| crystal | space group | method | shear modulus [GPa] | elastic modulus [GPa] | experiment |
|---|---|---|---|---|---|
| In$_2$Bi | P6$_3$/mmc, No. 194 | DFT (LDA) | 10 | 29 | - |
| Rb$_3$SbSe$_4$ | Pnma, No. 62 | r2SCAN+rVV10 | 8 | 22 | - |
| Zr$_2$As$_3$Se | P4mm, No. 99 | DFT-PBEsol | 64 | 163 | - |
| chalcopyrite MgSiP2 | I-42d | r2SCAN+rVV10 | 37 | 96 | - |
| Nd$_3$Rh$_2$Ge$_2$ | Pbcm, No. 57 | DFT (r2SCAN) | 33 | 88 | - |
| ordered Sn$_{0.5}$Si$_{0.5}$O$_2$ | P3$_1$21, No. 152 | DFT (r2SCAN) | 17 | 43 | - |
| LiCo$_3$Ga$_4$ | Pmmm, No. 47 | DFT (r2SCAN) | 68 | 173 | - |
| Ba$_4$GaSn$_3$ | Pmm2, No. 25 | r2SCAN+rVV10 | 18 | 46 | - |
| La$_3$As$_2$Te | P$\bar{3}$m1, No. 164 | DFT (r2SCAN) | 38 | 95 | - |
| eta-Ti$_3$NiAl$_2$O | - | DFT (r2SCAN) | 130 | 311 | - |
| Ta$_3$Ir$_4$Al | P4/mmm, No. 123 | DFT (r2SCAN) | 127 | 332 | - |
| NaMo3Se3 | P63/m | r2SCAN+rVV10 | 25 | 63 | - |
| pyrite-type MgSe2 | Pa-3 | r2SCAN+rVV10 | 35 | 87 | - |
| YIr$_2$P | I4$_1$/amd, No. 141 | DFT-PBEsol | 79 | 209 | - |
| La$_5$Sb$_3$ | P6$_3$/mcm, No. 193 | DFT (r2SCAN) | 30 | 77 | - |
| Ca$_3$Al | Pnma, No. 62 | DFT (r2SCAN) | 14 | 36 | - |
| CaNi$_2$Ge$_2$ | I4/mmm, No. 139 | DFT-PBEsol | 43 | 113 | - |
| ZnSnNb$_2$O$_8$ | C2/c, No. 15 | DFT (r2SCAN) | 71 | 187 | - |
| RhAsS | P213 | r2SCAN+rVV10 | 104 | 258 | - |
| Au$_4$InSb$_3$ | P$\bar{6}$m2, No. 187 | r2SCAN+rVV10 | 22 | 61 | - |
| MgPt2Zn4 | P42/mnm | DFT (r2SCAN) | 23 | 64 | - |
| Ba$_4$Ga$_4$SnSe$_{12}$ | P$\bar{4}$2$_1$c, No. 114 | r2SCAN+rVV10 | 17 | 45 | - |
| BaSn2Bi | Cm | DFT-PBEsol | 18 | 46 | - |
| Cu$_3$AsSe$_3$S | Cm, No. 8 | DFT (r2SCAN) | 28 | 75 | - |
| B$_2$O$_3$-II | - | DFT (r2SCAN) | 171 | 386 | B2O3 (amorphous): Young's modulus 17 GPa; B2O3 (amorphous, glass): shear modulus 6.7 GPa (ultrasonic) |
| Sr$_5$Cr$_5$O$_{14}$ | Cm, No. 8 | DFT (r2SCAN) | 70 | 177 | - |
| Sn3GeO5 | P21 | DFT (r2SCAN) | 27 | 66 | - |
| ScGe$_3$Te$_6$ | P2$_1$/m, No. 11 | r2SCAN+rVV10 | 14 | 36 | - |
| MgCd$_2$Se$_3$ | Cc, No. 9 | DFT (r2SCAN) | 16 | 43 | - |
| Zr$_3$Tc$_2$Zn | P4/mmm, No. 123 | DFT (r2SCAN) | 60 | 158 | - |
| NiPdGe | P$\bar{6}$2m, No. 189 | DFT (r2SCAN) | 54 | 146 | - |
| Sc$_2$SnSe | R$\bar{3}$m, No. 166 | DFT (r2SCAN) | 32 | 83 | - |